Calculations on an O atom (bonded to 1 Ga and 2 Zn; to 1 Ga and 3 Zn without the defect; 2.86 Å from the defect) at interstitial H (charge -1; as a hydroxyl; nearest metals Zn at 2.3 Å, Zn at 2.4 Å, Ga at 3.0 Å, In at 3.0 Å and Zn at 3.0 Å) in reduced-density amorphous InGaZnO4 (ρ = 5.53 g cm⁻³) with HSE06 on r2SCAN geometries (remark: such values missed their lab check; a learned potential made the glass; metals trap two of the electrons, and in HSE06 such forms are almost never as stable as charge +1; includes a lasting rearrangement of the glass) yield a ¹⁷O C_Q of 5.01 MHz.